DFT results

Compound & Case & Theory & Si–O bond length [angstrom] & Distance from Si to its nearest bonded C neighbour [angstrom] & max. Si-C bond distance [angstrom] & Height above the topmost non-hydrogen atom of the adsorbate-free surface [angstrom] \\
\hline
(2×2)-O_hcp/Ru(0001) at θ_O = 0.25 & Si atom (bonded to O and 3 C) of intact adsorbed SiMe3(OH), at a coverage of 0.99/nm² & r²SCAN+rVV10 & 1.70 & 1.85 & 1.86 & 2.5 \\